Q: What does r2SCAN+rVV10 give for SiH(NMe2)3 adsorbed on hydroxylated wurtzite ZnO(10-10), with 3.0 terminal OH, 3.0 bridging OH and 3.0 H2O per nm² (not dissociated, surface concentration 0.75E14 cm-2)?
A: The net Bader charge on the adsorbate is 0.05 e and the vacuum level shift on adsorption is -0.14 eV.

Task: estimate the transition-state theory on r2SCAN+rVV10 result for the reaction O-[C4H12NSi]* + HfCl4 → O-HfCl3* + [C4H12NSi]Cl at a full inhibitor layer of bis(dimethylamino)dimethylsilane (bound by SiMe2(NMe2)2 + H* → SiC4H12N* + C2H7N; 1.7 per nm²), less one molecule per cell, on amorphous HfO₂ surface with an OH density of 6.7 nm⁻² (1.19 nm² surface unit cell, gas-phase pressure of 10 Pa) (remark: not checked against measurements; from a constrained structure, not a true saddle; one patch of a glass that a learned potential made; other bonds change too; with estimated vibrations).
Answer: log10 of the net rate per site in s⁻¹, ignoring competing reactions (150 °C) -9.1, log10 of the net rate per site in s⁻¹, ignoring competing reactions (250 °C) -4.9 and log10 of the net rate per site in s⁻¹, ignoring competing reactions (350 °C) -2.0

Task: estimate the transition-state theory on RPBE//r2SCAN+rVV10 result for the reaction AsH3(g) → AsH2* + H* (dissociative adsorption) at the two atoms of one dimer (bare Si and bare Si) on clean Si(001)-2×1, strained by +1.5% in its plane (2.44 nm² cell) (remark: r2SCAN+rVV10 missed its lab check on barriers).
Answer: log10 of the rate of crossing the barrier in s⁻¹ (from the gas at 1 Torr, per free site, 400 °C) 1.6, log10 of the rate of crossing the barrier in s⁻¹ (from the gas at 1 Torr, per free site, 600 °C) 1.9, log10 of the rate of crossing the barrier in s⁻¹ (from the gas at 1 Torr, per free site, 800 °C) 2.1, log10 of the rate of crossing the barrier in s⁻¹ (from the gas at 1 Torr, per free site, 1000 °C) 2.2, log10 of the rate constant of crossing the barrier in s⁻¹ (from the adsorbed state, 400 °C) 9.4 and log10 of the rate constant of crossing the barrier in s⁻¹ (from the adsorbed state, 600 °C) 10.2

Q: What does B2GP-PLYP-D3(BJ)//ωB97X-D3(BJ) give for gaseous Rh(NH3)⁺ (triplet, cation of: amminerhodium) (remark: the singlet is spin-contaminated, so the true gap is probably about twice this)?
A: The electronic energy of the singlet relative to the triplet is 0.35 eV.

Q: What does RPBE on r2SCAN geometries give for the Ruᵢ defect in VN (P6̄m2) (remark: not checked against measurements; it pushes an atom of V off its site)?
A: The solution energy (against bulk Ru) is 11.45 eV.

Q: What does r²SCAN give for an O atom (bonded to 2 Ga and 2 Zn; 3.80 Å from the defect) at interstitial H (charge -1; as a hydroxyl; nearest metals Zn at 2.4 Å, Zn at 2.4 Å, Zn at 2.6 Å, Ga at 2.7 Å and Ga at 2.8 Å) in a-In–Ga–Zn–O with cation ratio In:Ga:Zn = 1:3:6 (remark: not checked against measurements; a learned potential made the glass; metals trap two of the electrons, and in HSE06 such forms are almost never as stable as charge +1; includes a lasting rearrangement of the glass; without the cell's charged background, about 0.2 eV higher per unit of positive charge; with the core hole its sign may differ)?
A: The initial-state O 1s binding-energy shift (relative to its element's mean in the defect-free film) is 0.45 eV and the initial-state O 1s binding-energy shift (relative to the same atom without the defect) is -0.12 eV.

Task: estimate the ωB97X-D3(BJ) result for gaseous Al(NH2) (name: amidoaluminium).
Answer: Hirshfeld charge on the Al atom 0.21 e and Hirshfeld charge on the amido ligand -0.21 e

Q: What does HSE give for the Ga_Ti defect in rutile TiO₂ (charge +1, spin 1, about Cs symmetry, nucleus: Ti with 6 O at 1.83 to 2.13 Å, 2.12 Å from the atom with the most spin)?
A: The principal ⁴⁷Ti hyperfine value (smallest in size) is 3.10 MHz, the principal ⁴⁷Ti hyperfine value (middle in size) is 3.29 MHz, the principal ⁴⁷Ti hyperfine value (largest in size) is 3.34 MHz and the core-polarization part of the isotropic ⁴⁷Ti hyperfine coupling is -0.89 MHz.

Task: estimate the GGA-PBEsol result for interstitial B at the (114)[1-10] symmetric tilt grain boundary in C11b WSi2 (one solute atom per 0.82 nm²) (remark: not checked against measurements).
Answer: Rice-Wang change in the work of separation per solute atom (negative if embrittling) (solute at its most stable site on either fracture surface) -1.07 eV

Q: What does r²SCAN give for PtAl₂ (Fm3̄m) (fluorite structure, uniaxial tension along [100], all other stress components relaxed)?
A: The transverse strain (along [010], at 1% tensile strain) is -0.4 %, the transverse strain (along [010], at 2.5% tensile strain) is -1.0 %, the transverse strain (along [010], at 5% tensile strain) is -1.9 % and the transverse strain (along [010], at 7.5% tensile strain) is -2.8 %.

Task: estimate the GGA-PBEsol result for polar orthorhombic (Pca21) HfO2 with Mn on 3.12% of the cation sites and compensating vacancies on 1.56% of the O sites (stress-free, one quasi-random Hf31MnO63 cell) (remark: not checked against measurements).
Answer: mean optical permittivity 5.15

Q: What does ωB97M-V/SMD//B3LYP-D4 with 12 explicit outer waters give for the aqueous half-reaction [Fe(C2H5NO2)(OH)(H2O)4]²⁺ + e⁻ ⇌ [Fe(C2H4NO2)(H2O)4]⁺ + H2O (ligand, in any protonation state: glycinate) (remark: the method's mean absolute error on like measurements is 0.19 V)?
A: The standard reduction potential vs SHE is 0.74 V.

Task: estimate the r2SCAN+rVV10 result for NH₂ on the unpassivated, Ti-terminated (111) surface of TiN (not dissociated, surface concentration 1.08E14 cm-2) (remark: the slab's magnetism is unchecked; the slab's magnetism is probably much exaggerated).
Answer: net Bader charge on the adsorbate -0.75 e, work function change on adsorption -0.37 eV and magnitude of the adsorbate's Hirshfeld spin moment 0.09 μB

Q: What does HSE06 on r2SCAN geometries give for a Ga atom (bonded to 4 O; 3.36 Å from the defect) at an O vacancy holding one H (charge +1; as H on metal; the missing O was bonded to 1 Ga and 3 Zn; nearest metals Zn at 1.7 Å, Zn at 1.8 Å, Zn at 2.6 Å, Ga at 3.2 Å and Ga at 3.2 Å) in amorphous oxide of Ga and Zn in the atomic ratio 1:1 (remark: such values missed their lab check; a learned potential made the glass; includes a lasting rearrangement of the glass; the sign means little, as η is near 1)?
A: The quadrupole coupling C_Q of ⁷¹Ga is -28.6 MHz.

Task: estimate the r2SCAN+rVV10 result for Ir grown pseudomorphically on Fe(100) (1 ML).
Answer: work function 4.92 eV, shortest distance from the first layer to substrate Fe 2.49 Å, Bader charge per atom of the first layer -0.53 e, magnitude of the top layer's Hirshfeld spin moment per atom 0.96 μB and top layer's d-band centre relative to the Fermi level -1.85 eV

Task: estimate the r²SCAN result for wurtzite AlN co-doped with Zn (16.7% of cation sites) and Ti (16.7% of cation sites) ((0001) thin film under +3% biaxial strain, one quasirandom Al₃₂Zn₈Ti₈N₄₈ supercell) (remark: the same calculation in HSE06 missed its lab check).
Answer: calculated band gap (counting any defect levels) 1.57 eV